First-principles data

LiYS2 (R-3m) by LDA -> volume 19.0 Å³/atom